Computed values

compound & symmetry & functional & result & measured \\
\hline
Mn6Si2B & P-62m, #189 & r²SCAN & atomic volume 11.9 Å^3/atom & - \\
LuSeAt & Pmmn, #59 & r2SCAN+rVV10 & conduction-band effective mass 0.76 mₑ & - \\
Ca8Pt2Ag & Cm, #8 & r²SCAN & formation enthalpy -0.47 eV/atom & - \\
Cu2ZrTeSe2 & C2/m, #12 & HSE06 & computed band-gap energy 0.63 eV & - \\
NdCuSi & P63/mmc & r²SCAN & absorption cross section per particle volume (C_abs/V) for a small sphere immersed in water, 400 to 700 nm 19 μm²/μm³; absorption cross section per particle volume (C_abs/V) for a small sphere immersed in water, 700 to 1350 nm 6.1 μm²/μm³ & - \\
Na5SrCl7 & Cmcm & r2SCAN shifted to the HSE06 gap & optical absorption edge at 1 μm⁻¹ (direct transitions only) 6.57 eV; computed onset–gap separation (E_onset − E_gap) 0.08 eV; optical absorption edge at 10 μm⁻¹ (direct transitions only) 7.20 eV; optical absorption coefficient for vertical transitions at a wavelength of 589 nm 0.00 per μm; maximum theoretical PV efficiency for a 0.5-micrometer-thick absorber (direct absorption only) 0.0 % & - \\
Pd8BiP2 & C2/m, #12 & r²SCAN & L* (CIELAB colour) 78; a* -2; CIELAB b* 7; C* (CIELAB color) 7 & - \\
CsRbB2Cl8 & P-3 & r2SCAN+rVV10 & m_h* (ab plane) 6.8 mₑ; hole effective mass along c 33 mₑ & - \\
sodium hexanitrorhodate(III) & R-3m, #166 & r²SCAN & electric field gradient V_zz at Rh 0.026 ×10²¹ V/m²; EFG asymmetry parameter η at the Rh site 0.00; electric field gradient V_zz at N -7.14 ×10²¹ V/m²; EFG asymmetry parameter η at the N site 0.18; unsigned quadrupole coupling constant (QCC) of N 3.53 MHz; highest zero-field quadrupole resonance frequency of the N nuclei 2.81 MHz & - \\
La3Rh8Pt & R-3m, #166 & r²SCAN & L* (CIELAB colour) 83; a* 1; CIELAB b* 5; C* (CIELAB color) 5 & - \\
bismuth vanadate & Pbcn, #60 & r²SCAN & B_0 89 GPa & BiVO4 (C2/c): bulk modulus = 150 GPa \\
HgCr(SeO4)2 & C2/m & r²SCAN & energy above the ground-state hull 123 meV atom⁻¹; atomization energy per atom 3.56 eV/atom; density 5.21 g/cc; formation energy with SOC -0.902 eV/atom & - \\